Simulation summary

gallium nitride, vacancy–vacancy defect pair (VN–VGa), charge +2, spin 1, about Cs symmetry, nucleus: Ga with 4 N at 1.89 to 1.98 Å, 3.29 Å from the atom with the most spin, mean of 2 alike by r2SCAN on HSE06 geometries -> quadrupole coupling eQVzz/h of ⁶⁹Ga -19.1 MHz, net spin on the atom (in its Voronoi cell) -0.002 electrons